DFT-r2SCAN gives interstitial H in a stack of monoclinic HfO2(010) sandwiched between TiN(001) electrodes (10.4 Å from the electrode's outer plane at interface 2, in the monoclinic HfO2, 9.4×10¹³ per cm²) (remark: one site in one model; only one void was searched; not checked against measurements) a formation energy at the electrode's Fermi level (against H2 molecules) of 0.84 eV.
DFT-r2SCAN gives an O vacancy in a stack of orthorhombic Hf0.5Zr0.5O2 between TiN(111) electrodes (6.8 Å from the electrode's outer plane at interface 1, in the orthorhombic Hf0.5Zr0.5O2, at a site bonded to 1 Hf + 2 Zr, 6.3×10¹³ per cm²) (remark: one site in one model; far spins add noise; not checked against measurements) a formation energy at the electrode's Fermi level (against O2 molecules) of 6.59 eV, a scavenging energy to move this site's O into the electrode (negative if favourable) (between the electrode's inner atoms) of 7.74 eV, a scavenging energy to move this site's O into the electrode (negative if favourable) (in a vacancy of N that the electrode already has) of 1.72 eV and an energy to move this site's O to the nearer interface (negative if favourable) of 0.74 eV.
DFT-PBEsol predicts that Mg_Al in the Mo(110)/a-Al2O3/Mo(110) stack (2.9 Å from the electrode's outer plane at interface 1, at a site bonded to 4 O, 8.9×10¹³ per cm²) (remark: one site in one model; includes another atom's leaving its site; includes a wider rearrangement of the stack; not checked against measurements) has a formation energy at the electrode's Fermi level (against hcp Mg and fcc Al) of 0.07 eV.
DFT-HSE06 gives interstitial O in a stack of monoclinic ZrO2(010) sandwiched between TiN(001) electrodes (2.0 Å from the electrode's outer plane at interface 1, 9.2×10¹³ per cm²) (remark: one site in one model; the defect moves or rebonds away from this site; not checked against measurements) a formation energy at the electrode's Fermi level (against O2 molecules) of -5.34 eV.